Calculated properties

When MgVP2O6N (C2) is calculated with r²SCAN+U (remark: the magnetic order is undecided), the max. atomic moment is 1.56 μ_B, the net magnetization is 0.20 T and the energy by which FM order is favored over the best competing order is 0.3 meV per magnetic atom.